| compound | symmetry | case | theory | remark | ΔEf [eV atom⁻¹] |
|---|---|---|---|---|---|
| CsCl-type CrFe | - | 1/1 superlattice | PBEsol | - | 0.2 |
| Co2NiIrAl4 | P4/mmm, no. 123 | 2/2 superlattice | PBEsol | - | -0.7 |
| cubic lanthanum gallium oxide | - | - | PBE | doubtful: it includes the strain energy of another functional's geometry | -2.6 |
| Al2GaSb3 | I-4m2 | - | MACE-MPA-0 (machine-learned potential) | - | -0.2 |
| Ti2MoWCN | Imm2, no. 44 | 1/1 superlattice | revTPSS | doubtful: it includes the strain energy of another functional's geometry | -0.6 |
| TaSnC2 | P3m1, no. 156 | 4/4 superlattice | PBEsol | - | 0.4 |
| MoGeSi | I4mm | - | MACE-MPA-0 (machine-learned potential) | - | -0.3 |
| SnSiO4 | Pmn21, no. 31 | - | r2SCAN | doubtful: it includes the strain energy of another functional's geometry | -2.3 |